DFT results

Compound, Space group, Case, Theory, "Shortest Al-N distance (among the unstrained crystal's neighbours, at the highest stress) [Å]", "Longest Al-N distance (among the unstrained crystal's neighbours, at the highest stress) [Å]", "Shortest Zn-N distance (among the unstrained crystal's neighbours, at the highest stress) [Å]", "Longest Zn-N distance (among the unstrained crystal's neighbours, at the highest stress) [Å]"
AlN, P6_3mc, "ordered Zn-for-Al substitution (1 per 8 Al sites), wurtzite-type, uncharged Al7ZnN8 cell in space group P3m1, [0001] tensile loading with all other stresses relaxed to zero", r²SCAN, 1.87, 2.34, 2.08, 2.22